Task: estimate the r²SCAN result for C trapped at a vacancy in Re (space group P63/mmc) (C next to 5 Re) (remark: not checked against measurements).
Answer: vacancy trapping energy of interstitial carbon neglecting zero-point energy (positive when trapping is favorable) 0.54 eV and vacancy trapping energy of interstitial carbon with zero-point correction (positive when trapping is favorable) 0.56 eV